[DFT (r2SCAN)] Co6Mn5Ge in P-3m1, #164: net spin moment = 1.75 μ_B/atom
[r2SCANh] ScBi23Ge2O40 in P1, #1: net spin moment = 0.00 μ_B/atom
[DFT (r2SCAN)] Ba6Mg7F26 in Immm: net spin moment = 0.00 μ_B/atom
[DFT (r2SCAN)] VTi3C2 in Imma, #74: net spin moment = 0.00 μ_B/atom
[r2SCAN+rVV10] Pt2MnSe6 in C2/m, #12 (remark: the magnetic order is undecided): net spin moment = 0.33 μ_B/atom
[DFT (r2SCAN)] SnSr4N4 in P-1, #2: net spin moment = 0.00 μ_B/atom
[DFT (r2SCAN)] C15 HfFe2 in Fd-3m: net spin moment = 1.23 μ_B/atom; vs experiment: saturation moment per atom 0.973 μB (MgCu2 type)
[r2SCAN+rVV10] P-AuBr: net spin moment = 0.00 μ_B/atom